Simulation summary

According to CCSD(T)//ωB97X-D3(BJ), the reaction of SiH(CH₃)₃ with Si₂H₆ to form CH₃SiH(CH₃)SiH₃ and SiH₃CH₃ in the gas phase (remark: not checked against measurements) has a H(products) − H(reactants) at 298 K of 7.1 kJ/mol.
According to ωB97M-V//PBE0-D3(BJ), the gas-phase reaction BH2(NCO) → BH + HNCO (remark: not checked against measurements) has a molar enthalpy of reaction, Δ_rH_m, at 298 K of 458.5 kJ/mol, a Gibbs free energy of reaction at 298 K and 1 bar of 420 kJ/mol, a Gibbs free energy of reaction at 500 K and 1 bar of 393 kJ/mol and a Gibbs free energy of reaction at 700 K and 1 bar of 365 kJ/mol.
According to PBE0-D3(BJ), the gas-phase reaction SiH2Br2 → SiBr2 + H2 has a molar enthalpy of reaction, Δ_rH_m, at 298 K of 147.4 kJ/mol and a reaction entropy change at 298 K, 1 bar of 125 J/(mol K).
According to ωB97M-V//PBE0-D3(BJ), the gas-phase reaction InMe2(NEt2) → InHMe2 + EtN=CHMe (remark: not checked against measurements) has a molar enthalpy of reaction, Δ_rH_m, at 298 K of 87.6 kJ/mol, a Gibbs free energy of reaction at 298 K and 1 bar of 34 kJ/mol, a Gibbs free energy of reaction at 500 K and 1 bar of -6 kJ/mol and a Gibbs free energy of reaction at 700 K and 1 bar of -46 kJ/mol.